Simulation summary

According to HSEsol, Cs2LiMnI6 (#164) has a total magnetic moment per atom of 0.40 μ_B/atom.